SevenNet-l3i5 (machine-learned potential) gives ordered CsFeI0.5Br2.5 in Cm a ΔEf of -1.1 eV atom⁻¹.
DFT (PBEsol) gives a (101)-oriented surface of FeRh4 in I4/mmm (7.9 Å thick) (remark: not the ground state) a net spin moment of 0.5 μ_B/atom.
DFT (LDA) gives a neutral S vacancy (V_S) in SnGe2STe2 in P3m1 (24-atom host supercell) a net μ_spin per cell of 0.006 Bohr magnetons and a maximum site-projected spin moment of 0.001 Bohr magnetons.
MS0 gives O at the N position (O_N) in MgZr3N in Pmmm (1 of 6 replaced) (remark: doubtful: it includes the strain energy of another functional's geometry) a substitution energy E_sub of -1.6 eV.
DFT (PBEsol) gives Rh2Si in Pnma a volume of 13 Å3/atom.
PET-OMat-S (machine-learned potential) predicts that Ge at the Sn position (Ge_Sn) in CaYSn2 in P4/mmm (1 of 16 replaced) has a substitution energy E_sub of 0.3 eV.
HISS gives CdZn2Se3 in Cc a computed bandgap energy of 2.4 eV.
PET-MAD-S 1.6 (machine-learned potential) predicts that a neutral Hf vacancy (V_Hf) in HfPd5Zn in P4/mmm (28-atom host supercell, chemical potentials taken from the elemental phases) has a formation energy of 5.1 eV.
SOGGA gives NdPtIn in P-62m a net spin moment of 1.2 μ_B/atom.
optPBE-vdW predicts that SrCuZn3 in Cmcm (remark: doubtful: it includes the strain energy of another functional's geometry) has a ΔEf of -0.2 eV atom⁻¹.
r²SCAN+rVV10 gives neutral Co on the Al site (Co_Al) (next to 8 Ru) in Ru7CoAl8 in Cmmm (32-atom host supercell) a D(E) averaged from about 0.4 eV below to about 0.4 eV above EF of 0.681 states/eV per atom, a spin polarization around the Fermi energy of -0.84 %, a net μ_spin per cell of 3.71 Bohr magnetons and a maximum site-projected spin moment of 2.192 Bohr magnetons.
hybrid DFT (HSE06) gives Ga3Al2P3Sb2 in Imm2 a computed bandgap energy of 1.3 eV.